{"formula": "Mg2CoBr6", "sg": "P-31m", "xc": "rev-vdW-DF2", "calculated VBM–CBM gap [eV]": 0.27}
{"formula": "BaPd2Sb2", "sg": "P4/nmm", "xc": "HSE12s", "calculated VBM–CBM gap [eV]": 0.00}